We ran PET-OMAD-S (machine-learned potential) on a (010)-oriented surface of Ag₂Sr₂Ge (space group C2/c) (8.9-Å-thick slab) and found that its surface energy is 0.6 J/m2.
We ran DFT (r2SCAN) on a (001)-oriented surface of Nb₂O₂F₃ (space group C2/c) (10.7-Å-thick slab) and found that its surface energy is 1.0 J/m2.
We ran PET-OMAD-S (machine-learned potential) on the (100) surface of In2Se (space group C2/m) (9.1 Å film) and found that its surface energy is 0.3 J/m2.
We ran hybrid DFT (HSE06) on a (311)-oriented surface of fluorite-type Sn₂Pt (9.7-Å-thick slab) (remark: doubtful: it includes the strain energy of another functional's geometry) and found that its surface energy is 0.8 J/m2.